Simulation summary

crystal; space group; theory; remark; B2NP–B2NAs mixing energy (P3m1 endmembers as reference) [meV atom⁻¹]
B6N3As2P; P31m; PBEsol0; doubtful: it includes the strain energy of another functional's geometry; -1.247